tetragonal Fe2PtAl3 (No. 123) by MACE-MPA-0 (machine-learned potential) -> formation enthalpy -0.57 eV per atom
Ta2CrSe4Te2 (P3m1) by DFT-LDA (remark: not the ground state; doubtful: it includes the strain energy of another functional's geometry) -> formation enthalpy -0.52 eV per atom
rhombohedral Na2Li2PbSb2 (No. 166) by PET-MAD-S 1.6+D3(BJ) (machine-learned potential) -> formation enthalpy -0.53 eV per atom
orthorhombic MnCoSi (No. 62) by GAM (remark: doubtful: it includes the strain energy of another functional's geometry) -> formation enthalpy -0.66 eV per atom
triclinic Hg2SnGeAsP3 (No. 1) by r2SCAN meta-GGA -> formation enthalpy 0.00 eV per atom
hexagonal LaPtPdIn (No. 186) by HSE06 hybrid DFT (remark: doubtful: it includes the strain energy of another functional's geometry) -> formation enthalpy -1.04 eV per atom
rhombohedral Ca3La2 (No. 166) by HSE06 hybrid DFT (remark: doubtful: it includes the strain energy of another functional's geometry) -> formation enthalpy 0.01 eV per atom
trigonal Fe2Ni7 (No. 162) by PET-OMat-S (machine-learned potential) -> formation enthalpy -0.03 eV per atom